{"formula": "interstitial O at the Si-terminated CoSi₂(111) ∥ N-terminated WC-prototype TaN(0001) coincidence interface", "case": "solute coverage 1 atom per 0.86 nm², 7:12 coincidence cell, 10.9° rotation, TaN strained -2.2% and -2.2%", "xc": "DFT-r2SCAN", "remark": "not checked against measurements; an idealized interface, with no sites tried inside the TaN; a lower structure may exist; the clean interface may be only metastable", "most negative segregation energy from an interstitial site in bulk CoSi₂ (negative if segregation is favoured) [eV]": -1.90}